Simulation summary

Q: What does r2SCAN meta-GGA give for hexagonal Mg3Y3AuSi2 [P-62m, hexagonal] (remark: doubtful)?
A: The phonon-limited resistivity at 300 K is 54.9 μΩ cm.

Q: What does DFT (PBEsol) give for YAsO2F2 [P-4m2]?
A: The energy of formation is -2.57 eV/atom.

Q: What does r2SCAN+rVV10 give for tetragonal CsNaMgSe2 [I-4m2, tetragonal]?
A: The calculated band gap is 2.81 eV.

Task: estimate the DFT-LDA result for monoclinic PtAu3 [C2/m, monoclinic] ((001) plane strained biaxially by +1.2%).
Answer: calculated band gap 0.00 eV

Task: estimate the r2SCAN meta-GGA result for cubic CaYZn4 [F-43m, cubic].
Answer: electron-phonon coupling constant λ 0.390 and electrons' mean free path at 300 K 7.001 nm

Q: What does DFT (PBEsol) give for tetragonal ScAsO4 (scandium arsenate) [I41/a, tetragonal] (remark: without LO-TO splitting)?
A: The top optical phonon is 786 cm-1.

Task: estimate the MACE-MPA-0 (machine-learned potential) result for tetragonal Rb2NaTcO4 [I-4, tetragonal].
Answer: elastic constant C44 13.32 GPa, Poisson's ratio (Hill average) 0.329, longitudinal speed of sound in a polycrystal 3.614 km/s, transverse speed of sound in a polycrystal 1.826 km/s and elastic Debye temperature 226.5 K

Task: estimate the HISS result for orthorhombic HfVZnGa [F222, orthorhombic].
Answer: density of states within about 0.4 eV of the Fermi level 0.425 states/eV per atom

Q: What does r2SCAN meta-GGA give for Be4CdTe5 [I-4m2] (-0.8% uniaxial strain along [001])?
A: The lowest optical phonon at the zone centre (negative if imaginary) is 40.85 cm⁻¹.

Task: estimate the HISS result for monoclinic Ba2La2O2S3 [C2/m, monoclinic].
Answer: calculated band gap 3.62 eV

Task: estimate the vdW-DF-C09 result for cubic CaLaAuCu [F-43m, cubic].
Answer: energy of formation -0.41 eV/atom

Task: estimate the HSE06 hybrid DFT result for monoclinic KRbAuBr3Cl [Pm, monoclinic].
Answer: lowest optical phonon at the zone centre (negative if imaginary) 44.45 cm⁻¹

Task: estimate the r2SCAN meta-GGA result for monoclinic VZr2Se2S4 [C2/m, monoclinic] (remark: doubtful: it includes the strain energy of another functional's geometry).
Answer: energy of mixing from VZr2S6 and VZr2Se6 in the P-31m structure -1.266 meV/atom

Task: estimate the PET-OMat-S (machine-learned potential) result for tetragonal Hf4SnPbAs6 [I-42m, tetragonal].
Answer: energy of formation -0.51 eV/atom

Q: What does HSE06 hybrid DFT give for Mg2ZrN2 [P-3m1] (-3% uniaxial strain along [0001], other dimensions held)?
A: The density of states within about 0.2 eV of the Fermi level is 0.163 states/eV per atom, the energy relative to the unstrained cell is 9.684 meV/atom and the uniaxial stress, positive in tension is -7.733 GPa.

Q: What does r2SCAN+D3(BJ) give for trigonal InGaSe2 [P3m1, trigonal] (remark: without LO-TO splitting)?
A: The top optical phonon is 270 cm-1.

Task: estimate the HSE06 hybrid DFT result for hexagonal CaMg3 [P63/mmc, hexagonal] (remark: doubtful: it includes the strain energy of another functional's geometry).
Answer: energy of formation -0.04 eV/atom

Q: What does HSE06 hybrid DFT give for tetragonal Zr2WIn [P4/mmm, tetragonal]?
A: The elastic Debye temperature is 283.5 K.

Task: estimate the DFT-LDA result for hexagonal TiZnAl [P-6m2, hexagonal] (keeping the TiZnGa lattice).
Answer: density of states within about 0.2 eV of the Fermi level 0.438 states/eV per atom and mean Fermi velocity 3.604 10⁵ m/s

Task: estimate the DFT (PBEsol) result for monoclinic In3Al3P5As [Cm, monoclinic] (keeping the In3Al3P5Sb lattice).
Answer: lowest optical phonon at the zone centre (negative if imaginary) 57.42 cm⁻¹

Q: What does DFT (PBEsol) give for monoclinic Pb2ZrTiO6 (PZT 50/50) [Pm, monoclinic]?
A: The volume is 16.2 Å³/atom.

Q: What does B3LYP give for Ti2Hf5C7 [R3m]?
A: The volume is 15.3 Å³/atom.

Task: estimate the PET-MAD-S 1.6 (machine-learned potential) result for hexagonal SrHgSi [P63/mmc, hexagonal] (+2.4% [0001] uniaxial strain).
Answer: lowest optical phonon at the zone centre (negative if imaginary) 39.50 cm⁻¹

Task: estimate the DFT (PBEsol) result for B2 FeV ((001) plane strained biaxially by -1%).
Answer: density of states within about 0.2 eV of the Fermi level 1.348 states/eV per atom, mean Fermi velocity 2.781 10⁵ m/s, spin polarisation near the Fermi level 61.17 %, largest spin moment on one atom 0.893 μB, energy relative to the unstrained cell 1.375 meV/atom and mean in-plane stress, positive in tension -2.000 GPa
In experiments on unstrained FeV (CsCl type, ordered, Pm-3m), the ordered moment is 1.14 μB (for Fe, approximate, derived from sublattice moments of 80% ordered sample).

Q: What does r2SCAN+SOC give for orthorhombic Sc3As2Se [Immm, orthorhombic]?
A: The volume is 20.5 Å³/atom.

Q: What does DFT-LDA give for tetragonal SrCaW2O8 [I-4, tetragonal] (remark: doubtful)?
A: The mean electron mass is 2.96 m_e.

Task: estimate the r2SCAN+D3(BJ) result for SiTeI [C2/m].
Answer: volume 35.6 Å³/atom

Q: What does PBEsol0 give for rhombohedral MgCd4SSe4 [R3m, rhombohedral]?
A: The volume is 26.8 Å³/atom.

Q: What does PET-MAD-S 1.6+D3(BJ) (machine-learned potential) give for monoclinic W4S7Se [Cm, monoclinic]?
A: The energy of formation is -0.96 eV/atom.

Task: estimate the r2SCAN meta-GGA result for trigonal Ga2Al4AsSb5 [P3m1, trigonal] (remark: without LO-TO splitting).
Answer: top optical phonon 356 cm-1

Task: estimate the HSE06 hybrid DFT result for rhombohedral Nb2AlC [R-3m, rhombohedral] ((0001) plane strained biaxially by -1.5%).
Answer: lowest optical phonon at the zone centre (negative if imaginary) 165.2 cm⁻¹

Q: What does r2SCAN meta-GGA give for rhombohedral CsNa2YCl6 [R3, rhombohedral]?
A: The shear modulus (Hill average) is 7.12 GPa, the Young's modulus (Hill average) is 18.73 GPa, the elastic constant C11 is 27.31 GPa, the elastic constant C12 is 13.12 GPa and the elastic constant C13 is 11.07 GPa.